Crystal & Space group & Theory & Mean Bader basin volume (Rb) [Å³] & Mean Bader basin volume (Ag) [Å³] & Mean Bader basin volume (Y) [Å³] & Mean Bader basin volume (Cl) [Å³] \\
\hline
RbAgYCl$_{6}$ & C2 & r²SCAN+rVV10 & 28.9 & 17.0 & 14.0 & 34.3 \\